Computed values

r²SCAN run on LaPd₄Se₂ in P4₂/mnm, tetragonal, point defect Te_Se, 1 in 8 finished: substitution energy E_sub = 0.1 eV
PBEsol run on EuCo2P2 in I4/mmm, Ni substituting for Co, 1 in 10 finished: cell parameter a = 3.808 Å, c-axis lattice parameter = 9.652 Å, average distance from the impurity site to the 4 nearest atoms = 2.256 Å, lattice volume change on a per-atom basis = 0.026 %
PBEsol run on TlMnCl₃(010) slab in Pnma, orthorhombic, 7.5 Å film finished: ionization energy = 5.6 eV
r²SCAN run on Tl₂Se₅(010) slab in C2/m, monoclinic, 12.3 Å film finished: surface energy per unit area = 0.2 J/m2
HSE06 run on Nb₂VRu₆Zn₃ in Immm, orthorhombic finished: ΔHf = -0.4 eV per atom
r²SCAN run on Ti₇TaC₄ in R3m, rhombohedral, point defect W_Ta, 1 in 4 finished: electronic DOS in a window of about ±0.4 eV centered on the Fermi energy = 0.560 states/eV per atom
HSE12 run on BSe in R3̄m, rhombohedral, free-standing 2D crystal, 2 layers finished: computed direct band gap = 4.294 eV
PBEsol run on Nb₃ReSe₈, point defect Bi_Nb (site 3 of 3) in a sheet, 1 in 9 finished: vacuum work function = 5.4 eV
BEEF-vdW run on CoCN2 in P63/mmc finished: electronic DOS in a window of about ±0.4 eV centered on the Fermi energy = 0.386 states/eV per atom
MACE-MPA-0 (machine-learned potential) run on In₃GaP₂Sb₂ in P3m1, trigonal finished: ΔHf = -0.2 eV per atom
r²SCAN run on ScTiIrCo in F4̄3m, cubic, point defect Nb_Ti, 1 in 8 finished: substitution energy E_sub = 0.9 eV
r²SCAN run on Cr₄Fe(100) slab in C2/m, monoclinic, 11.5 Å film (remark: doubtful) finished: surface energy per unit area = 3.4 J/m2
PBEsol run on SrAg₂SnS₄ in I222, orthorhombic finished: ΔHf = -0.7 eV per atom
r²SCAN+D3(BJ) run on Pd₉Cu₂Bi in P4/mmm, tetragonal, neutral point defect v_Pd (site 2 of 4), 24-atom cell finished: electronic DOS in a window of about ±0.4 eV centered on the Fermi energy = 0.731 states/eV per atom
HSE06 run on orthorhombic SmVO₃ (remark: doubtful) finished: computed energy band gap = 0.4 eV
r²SCAN run on NaCd4As3 in R-3m, (11-20) surface, 4.4 Å film finished: electron affinity = 3.7 eV